Calculated properties

Ba2SeH2 (I4/mmm)
functional: r2SCAN+D3(BJ)
remark: doubtful
mh* (harmonic average over directions): 2.043 m_0

LaIn2BiTe4 (P2/m)
functional: GGA-PBEsol
lowest zone-centre optic mode frequency (negative when imaginary): 21.15 cm^-1

Ba2MgIn3 (Cm)
functional: r²SCAN
atomic volume: 33.1 Å³ per atom

Zr2TiSSe5 (Cm), at 1 GPa
functional: DFT-LDA
DOS near EF (about ±0.2 eV): 0.194 states/eV per atom